pristine Si(001)(2×1), band of the bend of SiH bonded to three Si (2 modes per cell) at the reacting site after the step Si2H6(g) → Si2H5* + H* (at neighbouring atoms of two dimers in one row (bare Si and bare Ge)), cell area 2.4 nm²
functional: rev-vdW-DF2
remark: not checked against measurements; the product may have lower forms
IR intensity per cell from the dynamic dipole normal to the surface: 0.1 km/mol

hydroxylated m-HfO$_{2}$($\bar{1}$11) with 2.3 terminal and 2.3 bridging OH groups per nm², band of the antisymmetric Hf-O stretch of O bonded to three Hf (mixed with the antisymmetric Hf-O stretch of O bonded to two Hf; skeletal bend at Hf bonded to seven O; one mode per cell) at the reacting site before the step (O)2HfCl2* + H2O → (O)2HfCl(OH)* + HCl (earlier: HfCl4 binds at O-H and loses Cl as HCl, then the grafted group loses Cl as HCl to another O-H), cell area 1.3 nm²
functional: r2SCAN+rVV10
remark: not checked against measurements; less sure, as it couples to atoms that were held
IR intensity per cell from the dynamic dipole normal to the surface: 21 km/mol

AlN(10$\bar{1}$0) with 1 ML NH$_{2}$ atop surface Al and 1 ML H atop surface N (one per site), band of the N-H stretch of weakly hydrogen-bonded NH bonded to three Al (2 modes per cell) at the reacting site before the step N-H* + HfCl4 → N-HfCl3* + HCl, cell area 0.9 nm²
functional: HSE06-D3(BJ)
remark: not checked against measurements
IR intensity per cell from the dynamic dipole normal to the surface: 35 km/mol

(101) surface of α-cristobalite SiO$_{2}$ with 4.9 Q³ silanols/nm², band of the umbrella of CH3 bonded to O (3 modes per cell) at the reacting site after the step O-H* + Hf(OMe)4 → O-Hf(OMe)3* + MeOH, cell area 1.6 nm²
functional: rev-vdW-DF2
remark: not checked against measurements; the product may have lower forms
IR intensity per cell from the dynamic dipole normal to the surface: 1.2 km/mol

NH$_{2}$/NH-terminated β-Si$_{3}$N$_{4}$(0001) (6.0 NH$_{2}$ nm⁻², 6.0 NH nm⁻²), band of the antisymmetric N-H stretch of weakly hydrogen-bonded NH2 bonded to Hf and Si (one mode per cell) at the reacting site after the step N-H* + Hf(OMe)4 → N-Hf(OMe)3* + MeOH, cell area 1.5 nm²
functional: DFT (PBEsol)
remark: not checked against measurements; the product may have lower forms; rough, from few k-points
I$_{IR}$ per cell (in-plane, x + y): 54 km/mol

otherwise H-covered Ge(110), band of the antisymmetric stretch of H bonded to Ge and Si (one mode per cell) at the reacting site after the step SiH3* → SiH* + H2(g) (at two bonded surface atoms (Ge-SiH3 and Ge-H)), 1.4 nm² cell
functional: rev-vdW-DF2
remark: not checked against measurements; the product may have lower forms
IR intensity per cell from the dynamic dipole normal to the surface: 26 km/mol

hydroxylated α-Al2O3(0001), with 15.3 bridging OH per nm², band of the rock of CH3 bonded to Si (mixed with the bend of OH bonded to two Al; the higher in wavenumber of 2 such; 4 modes per cell) at the reacting site after the step O-H* + SiMe2(NMe2)2 → O-SiMe2(NMe2)* + HNMe2, 1.4 nm² cell
functional: DFT (PBEsol)
remark: not checked against measurements; the product may have lower forms
IR intensity per cell from the dynamic dipole normal to the surface: 17 km/mol

uncovered (0001) face of ruthenium, band of the scissor of NH2 bonded to two Ru (one mode per cell) at the reacting site after the step NH3 → NH2* + H* (NH3 dissociates at a bond to H), cell area 1.0 nm²
functional: r2SCAN+rVV10
remark: not checked against measurements; the product may have lower forms
IR intensity per cell from the dynamic dipole normal to the surface: 30 km/mol